{"compound": "AgGa2S3Br", "space_group": "Cm, #8", "method": "r2SCAN meta-GGA", "remark": "doubtful", "direction-averaged hole mass m_h (harmonic mean) [m0]": 1.156}